First-principles data

r²SCAN+rVV10 run on α-cristobalite SiO₂(101) surface with 4.9 single silanol groups per nm², band of the bend of OH bonded to Si (the 2nd highest in wavenumber of 3 such; one mode per cell) at the reacting site after the step O-H* + RuCpEt(CO)2 → O-Ru(C5H5)(CO)2* + C2H6, lateral cell size 1.6 nm² (remark: the product may have lower forms) finished: share of the named motion in the band = 67 %
DFT-r2SCAN run on an O vacancy holding one H in amorphous In2O3 (in cells of 150 atoms), mean over sites (remark: a learned potential made the glass; not checked against measurements) finished: reaction energy per H of filling the vacancy from H2 gas (negative if favourable) (charge 0 when empty and +1 when filled, Fermi level at the conduction band minimum) = -1.05 eV, reaction energy per H of filling the vacancy from H2 gas (negative if favourable) (charge +2 when empty and +1 when filled, Fermi level at the conduction band minimum) = 0.60 eV
ωB97M-V/SMD//B3LYP-D4 run on first transition state in the aqueous cleavage of the Ge-O bond of Ge(GeH3)(OH)2-OGeH3 (a cluster model of germanium's native oxide) by water, 3 further explicit waters, in pure water, associative path; at this point: Ge-O forms and 2 H transfers finished: Ge-O Wiberg bond order (bond to the leaving group) = 0.59, intrinsic atomic orbital charge on the central Ge = 1.32 e, intrinsic atomic orbital charge on the leaving O = -0.84 e, Ge-O Wiberg bond order (forming bond) = 0.50
r²SCAN with HSE06 band edges run on YAl₃N₄ (Cm), point defect Sc(Y), chemically ordered alloy finished: only stable charge = 0.00 e
HSE06 + a hydrogenic model with r²SCAN's band mass run on ordered Mg₀.₂₅Zn₀.₇₅Se (P-43m), point defect Al(Zn), chemically ordered alloy (remark: the host's gap may be too narrow; this method missed its lab check) finished: transition level above valence band (+1/0) = 2.61 eV, transition level below conduction band (+1/0) = 0.03 eV
PBEsol ΔSCF on HSE06 geometries run on Si₄O₅N₂-on-silicon system with (001) substrate orientation, N atom (bonded to 3 Si at 1.74 to 1.82 Å; 3.5 Å from the defect's centre; 1.9 Å into the amorphous Si4O5N2 from the interface) at a Si dangling bond (backed by three Si, a centre of the Pb family) with P in place of the Si (charge 0; 0.9 Å into the Si from the interface) in a stack (remark: atoms' shifts narrowly missed their lab check; one small model of the interface) finished: core-level N 1s binding-energy shift (relative to the mean line inside the amorphous Si4O5N2 without the defect) = 0.04 eV, initial-state part of the N 1s shift (relative to the mean line inside the amorphous Si4O5N2 without the defect) = 0.65 eV, final-state (screening) part of the N 1s shift (relative to the mean line inside the amorphous Si4O5N2 without the defect) = -0.61 eV
detailed balance with unit sticking on rev-vdW-DF2 run on AlH2(CH2CHCH2) adsorbed on Al-terminated NiAl(100) (remark: this method missed its lab check on binding energies; some starts fell apart, so it may be short-lived) finished: log10 of the desorption rate constant in s⁻¹ (200 °C) = -15.7, log10 of the desorption rate constant in s⁻¹ (300 °C) = -9.6, log10 of the desorption rate constant in s⁻¹ (400 °C) = -5.4
rev-vdW-DF2 run on bare GaN(10-10), ordered monolayer of the carboxylic acid C7HF5O2 (R-COOH → RCOO* + H*, R = pentafluorophenyl, H* on a surface anion), 4.06 molecules per nm², 2 per cell (remark: this kind of calculation missed its lab check; such changes were mostly too negative) finished: change in work function on coating (the step in the vacuum level, with no band bending) = 0.41 eV
r²SCAN ΔSCF on r²SCAN+rVV10 geometries run on bare Ru(0001) surface, C atom (bonded to 4 C; C-C 1.52 to 1.54 Å) of intact adsorbed 2,2,6,6-tetramethyl-3,5-heptanedione (enol), 0.63 nm⁻² coverage (remark: not checked against measurements) finished: core-level C 1s binding-energy shift (relative to C bonded to 4 C in gaseous Hthd, 1.51, 1.53, 1.54 and 1.54 Å from its heavy neighbours, after adding the adsorbate-free surface's work function) = -0.69 eV, initial-state part of the C 1s shift (relative to C bonded to 4 C in gaseous Hthd, 1.51, 1.53, 1.54 and 1.54 Å from its heavy neighbours, after adding the adsorbate-free surface's work function) = 1.30 eV, final-state (screening) part of the C 1s shift (relative to C bonded to 4 C in gaseous Hthd, 1.51, 1.53, 1.54 and 1.54 Å from its heavy neighbours, after adding the adsorbate-free surface's work function) = -1.99 eV
r²SCAN on r²SCAN+rVV10 geometries run on CaMgSi₂O₆ (amorphous), reaction Si-O + HF → Si-F + H-O of one molecule with one Si-O bond, at the bond with the lowest TS energy found (remark: barely checked against measurements; a learned potential made the glass; probably about 0.2 eV too low, to judge by coupled cluster on molecules; the search is unsure in glasses with a metal; the molecule may have easier ways to react; the attacked bond doesn't fully break; includes the molecule's move from another atom, where it may react more easily) finished: activation barrier (from the molecule's lowest state beside the bond) = 0.10 eV
LAK ΔSCF on r²SCAN geometries run on amorphous oxide of In and Ga in the atomic ratio 3:1, O atom (neighbours Ga at 1.86 Å (which has 5 O), Ga at 1.92 Å (5 O), In at 2.24 Å (5 O)), pristine, quenched model 6 (remark: not checked against measurements; a learned potential made the glass) finished: core-level O 1s binding-energy shift (relative to its element's mean in the defect-free film) = 0.04 eV
r²SCAN ΔSCF on r²SCAN+rVV10 geometries run on am-InGaZnO₄ with a surface OH concentration of 6.9 per nm², Al atom (in C3H7AlO; bonded to O, and to 3 O of the surface) of the adsorbed product of the step O-H* + O-AlMe(OiPr)* → (O)2Al(OiPr)* + CH4 (earlier: AlMe2(OiPr) monomer binds at O-H and loses Me as CH4), 0.86 nm⁻² coverage (remark: not checked against measurements; one small patch, and a learned potential made the glass; the surface is metastable, as it has a lower form; the product may have lower forms) finished: core-level Al 2p3/2 binding-energy shift (relative to Al bonded to O and 2 C in gaseous AlMe2(OiPr)) = -0.44 eV, initial-state part of the Al 2p3/2 shift (relative to Al bonded to O and 2 C in gaseous AlMe2(OiPr)) = 0.66 eV, final-state (screening) part of the Al 2p3/2 shift (relative to Al bonded to O and 2 C in gaseous AlMe2(OiPr)) = -1.10 eV
optB86b-vdW on r²SCAN geometries run on NbAl3 (I4/mmm), V migration by the vacancy mechanism, on Al's site, paired with a vacancy of Al finished: magnetic moment of V (at the transition state) = 0 μB
detailed balance with unit sticking on optB88-vdW//rev-vdW-DF2 run on Al(CH₃)₂I adsorbed on Al-terminated D023-ZrAl₃(110) (remark: the same calculation in rev-vdW-DF2 missed its lab check on binding energies; some starts fell apart, so it may be short-lived) finished: log10 of the desorption rate constant in s⁻¹ (200 °C) = 3.6, log10 of the desorption rate constant in s⁻¹ (300 °C) = 6.1, log10 of the desorption rate constant in s⁻¹ (400 °C) = 7.8
DFT-HSE06 run on β-Ga₂O₃ (C2/m), Be(Ga)–Ti(Ga), charge +1, spin 1/2, on the Ga site with 4 O at a mean 1.84 Å and the Ga site with 6 O at a mean 2.00 Å, about Cs symmetry, nucleus: Ga with 4 O at 1.83 to 1.88 Å, 3.35 Å from the atom with the most spin, mean of 2 alike (remark: the isotropic part lacks core polarization) finished: isotropic ⁶⁹Ga hyperfine coupling a = -3.25 MHz, axial ⁶⁹Ga hyperfine coupling b (A∥ = a + 2b) = 0.42 MHz
PBEsol ΔSCF on r²SCAN+rVV10 geometries run on hydroxylated wurtzite ZnO(0001) surface with 5.6 OH per nm² in bridge sites, N atom (bonded to 3 H, and to Zn of the surface; donating 2 H bonds to O) of intact adsorbed NH3, 0.92 nm⁻² coverage (remark: the slab has an unscreened polarization field; the slab's own field lowers the top's lines by roughly 0.2 eV against the substrate's; a bond of the surface opens) finished: core-level N 1s binding energy (from the vacuum level of the adsorbate-free surface, calibrated to one measured line) = 402.67 eV